Calculated properties

Calculations on CoPdNi2 (P-6m2) with BEEF-vdW (remark: doubtful: it includes the strain energy of another functional's geometry) yield a formation energy from the elements of 0.09 eV atom⁻¹.

Calculations on tetragonal FeCuAl (P4/nmm) with r2SCAN yield a formation energy from the elements of -0.21 eV atom⁻¹.

When Ca2Al2O5 (phase not stated) is measured, the formation enthalpy is -707 kcal/mol (298 K). With LDA, we obtain for brownmillerite dicalcium aluminate (remark: doubtful: it includes the strain energy of another functional's geometry) a formation energy from the elements of -3.50 eV atom⁻¹.

With r2SCAN+SOC, we obtain for Cd4HgSeTe4 (Imm2) (remark: doubtful: it includes the strain energy of another functional's geometry) a formation energy from the elements of -0.51 eV atom⁻¹.

With rVV10, we obtain for orthorhombic CrGaSe3 (Cmc2_1) a formation energy from the elements of -0.51 eV atom⁻¹.

Calculations on HfTa2Al2 (P4/mbm) with r2SCAN yield a formation energy from the elements of -0.29 eV atom⁻¹.

Calculations on Mg2Cd2ZnS3Se2 (Cm) with PET-OMAD-S (machine-learned potential) yield a formation energy from the elements of -0.91 eV atom⁻¹.

Calculations on PtNi2Ga (I-4m2) with PBEsol yield a formation energy from the elements of -0.38 eV atom⁻¹.

With HSE06, we obtain for trigonal Mg6Se2STe3 (P31m) a formation energy from the elements of -1.21 eV atom⁻¹.

With N12, we obtain for orthorhombic Sc3RhCo2Ge3 (Amm2) (remark: doubtful: it includes the strain energy of another functional's geometry) a formation energy from the elements of -0.90 eV atom⁻¹.

Calculations on cubic Sb5Se8 (F-43m) with rev-vdW-DF2 (remark: doubtful: it includes the strain energy of another functional's geometry) yield a formation energy from the elements of -0.16 eV atom⁻¹.

Calculations on HfZrNb2Sn2 (I4mm) with r2SCAN yield a formation energy from the elements of -0.41 eV atom⁻¹.

With r2SCAN+rVV10, we obtain for a 2D form of orthorhombic TaCoTe5 (Cmcm) (1 layer) a formation energy from the elements of -0.15 eV atom⁻¹.

Calculations on monoclinic CsRbNa2Cu2P2 (Pm) with LDA yield a formation energy from the elements of -0.33 eV atom⁻¹.

With PBEsol, we obtain for orthorhombic V5Sn (Cmmm) a formation energy from the elements of -0.05 eV atom⁻¹.

Calculations on rhombohedral CaSnO3 (calcium stannate) (R-3) with PBEsol yield a formation energy from the elements of -2.33 eV atom⁻¹.

With rSCAN, we obtain for monoclinic Ge2SnCl4F4 (C2/m) (remark: doubtful: it includes the strain energy of another functional's geometry) a formation energy from the elements of -1.69 eV atom⁻¹.

With revTPSS, we obtain for LiMgBN2 (I-4m2) (remark: doubtful: it includes the strain energy of another functional's geometry) a formation energy from the elements of -0.93 eV atom⁻¹.

Calculations on cubic AuAg3In8 (Pm-3m) with SevenNet-0 (machine-learned potential) yield a formation energy from the elements of -0.10 eV atom⁻¹.

With LDA, we obtain for Mg6ZnInGa (P-62c) a formation energy from the elements of -0.12 eV atom⁻¹.

Calculations on cubic PuZn2 (Fd-3m) with LDA (remark: doubtful: it includes the strain energy of another functional's geometry) yield a formation energy from the elements of -0.20 eV atom⁻¹.

With SevenNet-l3i5 (machine-learned potential), we obtain for PtBiAs (P213) a formation energy from the elements of -0.32 eV atom⁻¹.

With PBEsol, we obtain for cubic YScIrNi (F-43m) a formation energy from the elements of -0.64 eV atom⁻¹.

With r2SCAN-L, we obtain for trigonal Pt2PTe3 (P-3m1) (remark: doubtful: it includes the strain energy of another functional's geometry) a formation energy from the elements of -0.28 eV atom⁻¹.

Calculations on tetragonal Ce4Pd8CuPtGa6 (I-42m) with PET-OMat-S (machine-learned potential) yield a formation energy from the elements of -0.71 eV atom⁻¹.

With HSE06, we obtain for monoclinic NaLiScSbS4 (P2/m) a formation energy from the elements of -1.30 eV atom⁻¹.

With PBEsol, we obtain for tetragonal Rb3IrO4 (I4/mmm) a formation energy from the elements of -1.24 eV atom⁻¹.

With r2SCAN, we obtain for monoclinic Y4Os2Ni2SiGe7 (Cm) a formation energy from the elements of -0.63 eV atom⁻¹.

With AM05, we obtain for rhombohedral Sc2Mn3Al (R-3m) (remark: doubtful: it includes the strain energy of another functional's geometry) a formation energy from the elements of -0.21 eV atom⁻¹.

With TPSS, we obtain for a sheet of CaSn2O3 (Pnma) (1 layer) (remark: doubtful: it includes the strain energy of another functional's geometry) a formation energy from the elements of -1.92 eV atom⁻¹.

With r2SCAN, we obtain for monoclinic K4Pt2TeSe3 (Cm) a formation energy from the elements of -1.04 eV atom⁻¹.

Calculations on tetragonal NdTeCl (P4/nmm) with PBEsol yield a formation energy from the elements of -1.87 eV atom⁻¹.